First-principles data

Task: estimate the r²SCAN result for HgGeBiSb in I2_12_12_1 (1/1 superlattice).
Answer: mean Bi–neighbor distance (4 nearest neighbors) 2.834 Å

Task: estimate the r²SCAN result for BaPdAgBiSb in Pma2 (2 + 2 superlattice).
Answer: mean Bi–neighbor distance (4 nearest neighbors) 2.885 Å